beta-brass (CuZn) in Pm-3m, +2% biaxial strain in the (111) plane, other dimensions held; DFT (PBE); DOS within ~0.2 eV of EF 0.259 states/eV per atom; mean Fermi velocity ⟨vF⟩ 13.24 10⁵ m/s; unscreened plasma energy averaged over polarisation directions 9.447 eV; basal-plane Drude plasma energy ħω_p 9.448 eV; unscreened plasma frequency along c 9.445 eV; ρ0λ averaged over transport directions 7.455 10⁻¹⁶ Ω m²
hexagonal trilithium phosphide, +1% biaxial strain in the (0001) plane; DFT (PBEsol); strain energy per atom 0.807 meV atom⁻¹; mean in-plane stress (negative in compression) 1.198 GPa